Simulation summary

a shorted capacitor of polar (Pca21) Hf0.5Zr0.5O2 (111) between Pt(111) electrodes, 6 cation planes thick, ordered alloy, fcc Pt strained to fit the film, abrupt single-domain model, polarization counted from cubic fluorite, with 1/2 H added for each outermost cation at its top interface, polarized away from the top interface by RPBE on r2SCAN+rVV10 geometries (remark: not checked against measurements; an electrode reconstructed in the reference capacitor) -> electron barrier shift ΔΦ_e at the upper interface (nonstoichiometric minus stoichiometric) -0.29 eV
short-circuited W(110)/Hf₀.₅Zr₀.₅O₂(001)/W(110) capacitor with a polar Pca2_1 film, 8 cation planes thick, ordered alloy, bcc W strained to fit the film, abrupt single-domain model, polarization counted from cubic fluorite, with Zr in place of all the outermost cations at its top interface, polarized away from the top interface by r2SCAN+rVV10 (remark: not checked against measurements) -> electron barrier shift ΔΦ_e at the upper interface (nonstoichiometric minus stoichiometric) 0.04 eV
wurtzite Al₀.₆₇Sc₀.₃₃N(0001) capacitor with short-circuited Mo(110) electrodes, 8 cation planes thick, ordered alloy with zigzag chains of the rarer cation, bcc Mo strained to fit the film, single domain, with Y in place of all the outermost cations at its top interface, polarized toward the top interface by RPBE on r2SCAN+rVV10 geometries (remark: not checked against measurements; an interface reacted) -> electron barrier shift ΔΦ_e at the upper interface (nonstoichiometric minus stoichiometric) 0.26 eV
wurtzite AlN(0001) capacitor with short-circuited Pt(111) electrodes, 8 cation planes thick, fcc Pt strained to fit the film, abrupt single-domain model, with 1/3 N removed for each outermost cation at its top interface, polarized toward the top interface by RPBE on r2SCAN+rVV10 geometries (remark: not checked against measurements; an electrode reconstructed; an electrode reconstructed in the reference capacitor) -> electron barrier shift ΔΦ_e at the upper interface (nonstoichiometric minus stoichiometric) -1.87 eV
a shorted capacitor of polar (Pca21) ZrO2 (111) between Ru(0001) electrodes, 6 cation planes thick, hcp Ru strained to fit the film, abrupt single-domain model, polarization counted from cubic fluorite, with 1/2 O removed and 1/2 F added for each outermost cation at its top interface, polarized toward the top interface by r2SCAN+rVV10 (remark: not checked against measurements) -> electron barrier shift ΔΦ_e at the upper interface (nonstoichiometric minus stoichiometric) -0.12 eV
shorted metal-ferroelectric-metal structure of Pca2_1 ZrO₂(001) with Ti-terminated TiN(111) as top and bottom electrodes, 8 cation planes thick, rock-salt TiN strained to fit the film, abrupt single-domain model, polarization counted from cubic fluorite, with 1 O added for each outermost cation at its top interface, polarized toward the top interface by TASK on r2SCAN+rVV10 geometries (remark: not checked against measurements; a band edge is near the Fermi level in r2SCAN+rVV10, so carriers may spill into the film in the reference capacitor; electrons in the film probably pin an interface's barrier in the reference capacitor) -> electron barrier shift ΔΦ_e at the upper interface (nonstoichiometric minus stoichiometric) 1.22 eV